Calculated properties

Compound  Space group  Functional  Remark  Resistivity from phonons at 300 K (in the basal plane) [μΩ cm]  Resistivity from phonons at 300 K (along c) [μΩ cm]  Electron-phonon coupling constant λ  Electrons' mean free path at 300 K [nm]
LaIrNi  P6̄m2  DFT (PBEsol)  doubtful  50.45  27.50  0.118  21.62
TaAlW₆  P4/mmm  DFT (r2SCAN)  -  30.13  26.93  0.601  4.754
Hf₂CB  I4₁/amd  DFT (r2SCAN)  -  7.500  13.83  0.304  13.62
LaTaGe  P4/nmm  DFT (r2SCAN)  -  37.48  101.6  0.410  5.492